| Formula | Symmetry | Case | Functional | Remark | Result |
|---|---|---|---|---|---|
| FePdAl2 | P4/mmm | - | TPSS | - | density of states N(E) averaged over approximately E_F ± 0.2 eV 0.243 states/eV per atom; avg. Fermi velocity v_F 5.501 10⁵ m/s |
| Cs5K3S2Se2 | Cm, No. 8 | -1.2% [100] uniaxial strain | DFT-r2SCAN | - | total (electronic + ionic) dielectric constant 6.7 |
| Ir3Au | R-3m | - | DFT-PBEsol | - | density of states N(E) averaged over approximately E_F ± 0.2 eV 0.906 states/eV per atom; avg. Fermi velocity v_F 5.295 10⁵ m/s |
| BaMgSO | P21/m | on the lattice of BaMnSO | CHGNet 0.3.0 (machine-learned potential) | - | frequency of the highest optical mode at Γ in the computed cell 570.4 cm-1 |
| Rb2ZrCl2Br4 | C2/m | - | DFT-r2SCAN | - | mean atomic volume 32.8 Å³/atom |
| PtCo2 | Cmcm | - | PET-OMat-S (machine-learned potential) | - | mean atomic volume 12.6 Å³/atom |
| RuAgGaAl | F-43m, No. 216 | - | OFR2 | - | mean atomic volume 14.4 Å³/atom |
| Ti4C2SSe | P-6m2 | - | vdW-DF2 | - | ΔE_f -1.15 eV/atom |
| InAl4P3As2 | R3m, No. 160 | pressure: 3 GPa | DFT-r2SCAN | - | change in cell volume -3.443 % |
| LiC2O2 | C2/m, No. 12 | +1% (010) biaxial strain | DFT-HSE06 | - | mean atomic volume 11.4 Å³/atom |
| Sr4SeTe3 | Cmmm, No. 65 | - | DFT-r2SCAN | - | ΔE_f -2.11 eV/atom |
| Zn5S4Te | I-4m2, No. 119 | - | DFT-r2SCAN | - | electron effective mass 0.18 m₀ |
| ScNi4Ag | F-43m, No. 216 | fixed NdNi4Ag cell | PBEsol+U | - | density of states N(E) averaged over approximately E_F ± 0.2 eV 1.188 states/eV per atom |
| ZrGeO4 | Cmmm, No. 65 | -2.25% (010) biaxial strain | DFT-HSE06 | - | calculated min. direct gap 3.340 eV |
| Ni2SnSb | P-6m2, No. 187 | - | MACE-MPA-0 (machine-learned potential) | without LO-TO splitting | highest Γ-point phonon frequency 241 cm-1 |
| TiTaIn2 | P4/mmm, No. 123 | - | BLYP | - | density of states N(E) averaged over approximately E_F ± 0.2 eV 0.614 states/eV per atom |